compound & symmetry & system & method & remark & result & experiment \\
\hline
Cd$_{2}$Hg$_{2}$SeTe$_{3}$ & #160 & - & HSE06 hybrid DFT & - & enthalpy of formation -0.45 eV atom⁻¹ & - \\
Ta$_{4}$Pt$_{3}$ & #191 & - & PET-OMat-S (machine-learned potential) & - & bulk modulus K 233 GPa & - \\
Ti$_{4}$NiAl & #97 & - & r2SCAN meta-GGA & - & ρ$_{0λ}$ along c 9.864 10⁻¹⁶ Ω m² & - \\
LuScAs$_{2}$O$_{8}$ & #119 & shear strain of +4.5% between the [001] and [100] directions & HSE06 hybrid DFT & - & calculated direct gap E$_{g}$,dir 5.921 eV & - \\
Sc$_{4}$TiO$_{8}$ & #12 & - & rigid-ion Morse (force field) & doubtful: it relaxed to a cell whose proportions differ from the given one's by over 8% & frequency of the lowest Γ-point optical mode (negative values denote imaginary frequencies) 102.9 cm-1 & - \\
calcium fluoride & #225 & - & DFT (PBEsol) & doubtful: two programs disagree under PBEsol & direction-averaged lattice contribution to the thermal conductivity at room temperature 9.528 W/m·K; directionally averaged lattice thermal conductivity at room temperature without isotope scattering 9.575 W/m·K & thermal conductivity = 9.7 W/(m K) (Kodak Irtran 3) \\
In$_{5}$PAsSb$_{3}$ & #44 & under an applied pressure of 1 GPa & HISS+SOC & - & calculated direct gap E$_{g}$,dir 0.568 eV & - \\
NbTi$_{4}$Mo & #156 & - & r2SCAN meta-GGA & - & density of states N(E) averaged over approximately E$_{F}$ ± 0.2 eV 1.370 states/eV per atom; Drude plasma energy ħω_p averaged over directions 3.233 eV; Drude ħω_p (ab-plane component) 3.253 eV; c-axis unscreened plasma energy 3.193 eV; direction-averaged ρλ 12.81 10⁻¹⁶ Ω m²; ab-plane ρ × λ 12.51 10⁻¹⁶ Ω m² & - \\
Ca$_{6}$Ge$_{2}$O & #225 & - & SevenNet-l3i5 (machine-learned potential) & without LO-TO splitting & top zone-centre optical mode 303 cm-1 & - \\
Heusler ZrNi2Ga & Fm-3m & - & PET-OMat-S (machine-learned potential) & - & enthalpy of formation -0.54 eV atom⁻¹ & - \\
Cd$_{4}$Hg$_{2}$S$_{3}$TeSe$_{2}$ & #8 & (001) plane strained biaxially by -2.4% & evGW0@r²SCAN & - & calculated band-gap energy 0.68 eV & - \\
H$_{6}$O$_{2}$ICl & #160 & -3% equibiaxial strain in (0001), other strain components zero & HSE06+D3 & without LO-TO splitting & top zone-centre optical mode 3105 cm-1 & - \\
Pb3S2Se & C2/c & - & DFT (PBEsol) & - & Voigt–Reuss–Hill shear modulus 31.58 GPa; Young's modulus (Voigt–Reuss–Hill average) 80.06 GPa; ν$_{H}$ 0.268; longitudinal wave velocity of the polycrystalline aggregate 3.538 km/s; transverse elastic wave velocity in the polycrystal 1.993 km/s & - \\
TlNbOBr$_{4}$ & #5 & under an applied pressure of 3 GPa & RS-DDH & - & calculated band-gap energy 1.68 eV & - \\
MgMo2Si2 & P4/mbm & - & DFT (PBEsol) & - & frequency of the lowest Γ-point optical mode (negative values denote imaginary frequencies) 149.8 cm-1 & - \\
RbCl$_{3}$ & #166 & - & HSE06 hybrid DFT & - & ρ 1.789 g/cm³; average distance from each atom to its closest neighbor 2.541 Å; cell parameter a 5.383 Å; average of the 6 shortest interatomic distances from the Rb site 3.361 Å & - \\